Simulation summary

Calculations on trigonal ordered MoSSe0.5Te0.5 (P3m1, no. 156) (+2% axial strain along [0001] at fixed cross-section) with PBE+D3(BJ) yield a lowest optical phonon at the zone centre (negative if imaginary) of 28.73 cm⁻¹.